{"formula": "orthorhombic C2 Rh1 Sr1", "sg": "Amm2, #38", "xc": "r2SCAN", "number of 4d electrons per rhodium atom in filled states": 8.2, "centroid of the occupied Rh 4d PDOS (E_F = 0) [eV]": -2.70, "number of 2p electrons per carbon atom in filled states": 3.3, "centroid of the occupied C 2p PDOS (E_F = 0) [eV]": -4.78}
{"formula": "hexagonal Al3 Ir1 Ni1 Pd1 Zr3", "sg": "P-6, #174", "xc": "r2SCAN", "ρ × λ (worst axis) [×10⁻¹⁶ Ω m²]": 145}
{"formula": "tetragonal Ag12 In1 Zn3", "sg": "P4/mmm, #123", "xc": "r2SCAN", "number of 5p electrons per indium atom in filled states": 2.7, "centroid of the occupied In 5p PDOS (E_F = 0) [eV]": -3.37}
{"formula": "triclinic C7H14N4OS", "sg": "P-1, #2", "xc": "r2SCAN+rVV10", "H–O nearest-neighbor distance [Å]": 0.99, "H–N nearest-neighbor distance [Å]": 1.01, "C–H nearest-neighbor distance [Å]": 1.09, "C–N nearest-neighbor distance [Å]": 1.29, "C–S nearest-neighbor distance [Å]": 1.68}
{"formula": "trigonal Nd1 O2 Pm1 Se1", "sg": "P3m1, #156", "xc": "r2SCAN", "Pm–O nearest-neighbor distance [Å]": 2.35, "Nd–O nearest-neighbor distance [Å]": 2.38, "Pm–Se nearest-neighbor distance [Å]": 3.06}
{"formula": "monoclinic N2 Ni1 S2", "sg": "C2/m, #12", "xc": "r2SCAN+rVV10 shifted to the HSE06 gap", "calculated absorption edge offset above E_g [eV]": 0.46, "direct optical absorption onset E_onset at 10 μm⁻¹ [eV]": 1.58, "ideal solar conversion efficiency of a 0.5 micron thick PV cell without phonon-assisted absorption [%]": 19.7}
{"formula": "Ruddlesden–Popper Ca3Mn2O7", "sg": "Cmc2_1, #36", "xc": "r2SCAN+U", "number of 3d electrons per manganese atom in filled states": 4.8, "occupied Mn 3d band centre relative to the VBM [eV]": -3.80, "number of 2p electrons per oxygen atom in filled states": 5.1, "occupied O 2p band centre relative to the VBM [eV]": -2.06}
{"formula": "tetragonal Ag5 Ba2 Ge3", "sg": "P-4m2, #115", "xc": "r2SCAN", "calculated band gap [eV]": 0.00}
{"formula": "Mn2CrGe", "sg": "F-43m", "xc": "r2SCAN", "⟨q_Bader⟩(Mn) [e]": 0.29, "⟨q_Bader⟩(Cr) [e]": 0.44, "⟨q_Bader⟩(Ge) [e]": -1.03}
{"formula": "tetragonal ordered Zr0.5Ti0.5Cu2", "sg": "P4/mmm, #123", "xc": "r2SCAN", "Zr magnetic moment [Bohr magnetons]": -0.15, "Ti magnetic moment [Bohr magnetons]": 0.41}
{"formula": "rhombohedral Co2 Ru1 Sc4 Sn1", "sg": "R-3m, #166", "xc": "r2SCAN", "magnitude of e²qQ/h at the Ru site [MHz]": 60.5, "highest ν_NQR(Ru) [MHz]": 18.2, "EFG tensor eigenvalue V_zz for Sn [×10²¹ V/m²]": -4.09, "(V_xx − V_yy)/V_zz at the Sn site": 0.00}
{"formula": "rhombohedral Si1 Te1 Y2", "sg": "R-3m, #166", "xc": "HSE06", "calculated fundamental gap including spin–orbit effects [eV]": 0.00}
{"formula": "orthorhombic K3SbS4", "xc": "r2SCAN with spin–orbit coupling", "spin splitting ΔE_VB [meV]": 0.00, "valence-band spin-splitting coefficient α [eV Å]": 0.06, "conduction band spin-splitting energy [meV]": 0.00}
{"formula": "tetragonal Al1 Ga3 La2 Zn4", "sg": "P-4m2, #115", "xc": "r2SCAN", "number of 5d electrons per lanthanum atom in filled states": 2.4, "centroid of the occupied La 5d PDOS (E_F = 0) [eV]": -2.22, "number of 4f electrons per lanthanum atom in filled states": 0.2, "centroid of the occupied La 4f PDOS (E_F = 0) [eV]": -1.58, "number of 3d electrons per zinc atom in filled states": 9.9, "centroid of the occupied Zn 3d PDOS (E_F = 0) [eV]": -7.52}
{"formula": "C12H12N6O2", "sg": "P21/c", "xc": "r2SCAN+rVV10", "number of 2p electrons per carbon atom in filled states": 2.7, "occupied C 2p band centre relative to the VBM [eV]": -5.16, "number of 1s electrons per hydrogen atom in filled states": 0.7, "occupied H 1s band centre relative to the VBM [eV]": -5.28, "number of 2p electrons per oxygen atom in filled states": 4.1, "occupied O 2p band centre relative to the VBM [eV]": -5.22}
{"formula": "La3InC", "sg": "Pm-3m", "xc": "r2SCAN", "N_5d(E_F) of La in states/(eV·La atom)": 0.43, "N_4f(E_F) of La in states/(eV·La atom)": 0.075, "N_5s(E_F) of In in states/(eV·In atom)": 0.007, "N_5p(E_F) of In in states/(eV·In atom)": 0.62, "N_2p(E_F) of C in states/(eV·C atom)": 0.47}